Calculated properties

Formula	Symmetry	Functional	Formation energy from the elements [eV per atom]
Y3InSbAsTe2	R3m	DFT (r2SCAN)	-1.37
RhAl3S6	R3	rev-vdW-DF2	-0.98
K3AuO2	Ibam	DFT (r2SCAN)	-1.12
Cu3K3P2	R-3m	DFT (r2SCAN)	-0.42